Computed values

| Crystal | Symmetry | Functional | Formation energy per atom [eV/atom] |
|---|---|---|---|
| RuCo8 | I4/mmm | DFT (r2SCAN) | 0.0 |